Computed values

According to LDA, a (110) film of TiFeSb (about 8 Å thick) has a density of states N(E) averaged over approximately EF ± 0.2 eV of 0.977 states/eV per atom, a spin polarisation of the electronic states near the Fermi level of -12.81 % and a maximum site-projected spin moment of 1.253 μB.
At the r²SCAN level, the molybdenum diphosphide(100) surface [C2/m, monoclinic] (11.1-Å-thick slab) shows a density of states N(E) averaged over approximately EF ± 0.2 eV of 0.329 states/eV per atom.
According to PBEsol, the L12 Cu3Au(111) surface (6.4-Å-thick slab) (remark: doubtful: the k-mesh, or the interpolation on it, may be too coarse) has a density of states N(E) averaged over approximately EF ± 0.2 eV of 0.512 states/eV per atom.
At the PBEsol level, the pyrite-type silicon diphosphide(001) surface (5.7-Å-thick slab) shows a density of states N(E) averaged over approximately EF ± 0.2 eV of 0.078 states/eV per atom.